| compound | theory | remark | single-path hopping rate in the second most favourable direction at 25 °C [s⁻¹] | single-path hopping rate in the second most favourable direction at 100 °C [s⁻¹] | single-path hopping rate in the second most favourable direction at 250 °C [s⁻¹] | single-path hopping rate in the second most favourable direction at 400 °C [s⁻¹] |
|---|---|---|---|---|---|---|
| cobalt adatom on rhodium (110) | transition-state theory on PBEsol | the same calculation in r2SCAN+rVV10 missed its lab check on barriers | 5.4e-13 | 4.8e-08 | 0.021 | 28 |
| antimony adatom on molybdenum (211) | transition-state theory on r2SCAN+rVV10 | this method missed its lab check on barriers; the slab's magnetism may be an artefact | 5.2e-15 | 1.1e-09 | 0.0014 | 3.2 |
| isolated Ag adatom on Cu(110) under 3% biaxial tensile strain | transition-state theory on RPBE with r2SCAN+rVV10's prefactor | not checked against measurements | 0.35 | 130 | 110000 | 4.8e+06 |
| indium adatom on aluminum (110) | transition-state theory on RPBE with r2SCAN+rVV10's prefactor | the same calculation in r2SCAN+rVV10 missed its lab check on barriers | 3200 | 180000 | 1.8e+07 | 2.3e+08 |